r²SCAN+U+rVV10 run on TaVI6 [P-31m] finished: VB effective density of states at 300 K = 3.7e+19 cm⁻³, separation of the two highest valence bands in the VBM spin channel = 1.57 eV, absolute energy difference between the majority- and minority-spin VBMs = 0.85 eV
r²SCAN+U run on MnGa2AsO8 [Cmmm] finished: per-atom electron population of the occupied As(4s) states = 0.7, band center ε_4s − EF of occupied As states = -9.48 eV, per-atom electron population of the occupied As(4p) states = 1.1, band center ε_4p − EF of occupied As states = -5.55 eV, per-atom electron population of the occupied O(2p) states = 4.9, band center ε_2p − EF of occupied O states = -2.66 eV
r²SCAN+rVV10 run on Rb2AmBr6 [C2/m] finished: effective hole mass 5° away from the [101] direction = 0.95 m0, effective mass of holes at 29° to the c-axis = 2.9 m0, hole eff. mass (b direction) = 5.4 m0
r²SCAN shifted to the HSE06 gap with spin–orbit coupling run on PbYInCl6 [P-31c] finished: n⊥c (λ = 589 nm) = 2.01, RI at 589 nm (along c) = 1.95
r²SCAN+rVV10 run on MnNbS5 [P21/m] finished: plasma frequency = 1.73 eV, Fermi velocity vF (rms) = 2.32 ×10⁵ m/s, product of electrical resistivity ρ and carrier mean free path λ = 44.3 ×10⁻¹⁶ Ω m², minimum unscreened plasma frequency = 0.53 eV, ωp,max = 2.83 eV, resistivity–mean free path product along the best axis = 17.3 ×10⁻¹⁶ Ω m²
r²SCAN+U run on CaNiF4 [C2/c] finished: magnetic moment = 0.00 μB per atom
DFT-r2SCAN run on LaHfCo [P4/nmm] finished: optical dielectric constant (real part, 633 nm) = 2.1, Im(ε) at 633 nm = 23
r²SCAN+rVV10 shifted to the HSE06 gap run on Cs2Ag2ZrTe4 [C222] finished: theoretical optical absorption onset relative to Eg = 0.54 eV, lowest photon energy with direct absorption coefficient α_dir ≥ 10 μm⁻¹ = 2.80 eV, α_direct at λ = 589 nm = 0.00 per μm, ideal solar conversion efficiency of a 0.5 micron thick PV cell without phonon-assisted absorption = 10.4 %
DFT-r2SCAN run on BiCu7O12 [Im-3] finished: elastic stiffness constant C11 = 338 GPa, elastic stiffness constant C12 = 138 GPa, elastic stiffness constant C44 = 89.6 GPa
DFT-r2SCAN run on Ti3W2O12 [Pbcn] finished: effective hole mass along the crystallographic c axis = 3.2 m0, hole eff. mass (b direction) = 3.3 m0, a-axis hole effective mass = 8.0 m0
DFT-r2SCAN run on Hf2V4Al3C3 [C2/c] finished: (ρλ)_max (worst transport axis) = 34.1 ×10⁻¹⁶ Ω m²
DFT-r2SCAN run on VNiAl2 [P4/mmm] finished: CIELAB lightness L* = 76, CIELAB a* = -6, b* = 1, CIELAB chroma = 6
DFT-r2SCAN run on Ba2YPd4Sn3 [P-4m2] finished: (ρλ)_max (worst transport axis) = 82.5 ×10⁻¹⁶ Ω m²
DFT-r2SCAN run on La2MgPt3Si4 [P-4m2] finished: plasma frequency = 4.52 eV, Fermi velocity vF (rms) = 6.77 ×10⁵ m/s, product of electrical resistivity ρ and carrier mean free path λ = 16.8 ×10⁻¹⁶ Ω m², minimum unscreened plasma frequency = 2.72 eV, ωp,max = 5.19 eV, resistivity–mean free path product along the best axis = 12.8 ×10⁻¹⁶ Ω m²
r²SCAN+rVV10 run on C18H12Cl2N2O4 [P-1] finished: effective mass of electrons at an angle of 3° to the crystallographic a axis = 3.2 m0, effective electron mass at 6° to the [011] direction = 12 m0
DFT-r2SCAN run on Mg2Ir3In [Cmmm] finished: Ir 5d partial density of states at the Fermi level per eV per Ir atom = 0.43, In 5s partial density of states at the Fermi level per eV per In atom = 0.024, In 5p partial density of states at the Fermi level per eV per In atom = 0.20
DFT-r2SCAN run on La3BC2Br2 [Pnma] finished: plasma frequency = 1.61 eV, Fermi velocity vF (rms) = 3.78 ×10⁵ m/s, product of electrical resistivity ρ and carrier mean free path λ = 75.1 ×10⁻¹⁶ Ω m², minimum unscreened plasma frequency = 0.42 eV, ωp,max = 2.13 eV, resistivity–mean free path product along the best axis = 42.7 ×10⁻¹⁶ Ω m²
DFT-r2SCAN run on Ti4InC2Se [P-6m2] finished: Vzz(In) = -24.5 ×10²¹ V/m², quadrupole asymmetry parameter for indium = 0.00, In quadrupolar coupling magnitude = 457 MHz, highest zero-field quadrupole resonance frequency of the In nuclei = 76.2 MHz, Vzz(C) = 0.25 ×10²¹ V/m², quadrupole asymmetry parameter for carbon = 0.00
DFT-r2SCAN run on Sr5InGe2 [I4/mcm] finished: dNN(Ge–Ge) = 2.63 Å, closest Sr–Ge contact distance = 3.29 Å, closest Sr–In contact distance = 3.60 Å
DFT-r2SCAN run on Co3PdSb8 [P2/m] finished: optical dielectric constant (real part, 633 nm) = 14, Im(ε) at 633 nm = 24
r²SCAN+U run on Sr2NbMoO6 [P21/c] finished: mean Bader basin volume V_Bader of Sr = 16.0 Å3, mean Bader basin volume V_Bader of Nb = 8.8 Å3, mean Bader basin volume V_Bader of Mo = 11.8 Å3, mean Bader basin volume V_Bader of O = 13.1 Å3
r²SCAN shifted to the HSE06 gap run on Na2CaHfO4 [P2/m] finished: refractive index n for 589 nm light polarised at 38° to the c axis = 1.77, real part of the refractive index for E ∥ b at 589 nm = 1.85, refractive index n at 18° from [100] (λ = 589 nm) = 1.89
r²SCAN+rVV10 run on Cs2KTlAs2 [Ibam] finished: K quadrupolar coupling magnitude = 3.46 MHz, highest zero-field quadrupole resonance frequency of the K nuclei = 1.99 MHz, Vzz(Tl) = -1.47 ×10²¹ V/m², quadrupole asymmetry parameter for thallium = 0.20, Vzz(As) = -21.5 ×10²¹ V/m², quadrupole asymmetry parameter for arsenic = 0.10
DFT-HSE06 run on Na4Sc3UTe8 [R-3m] finished: theoretical electronic band gap = 1.04 eV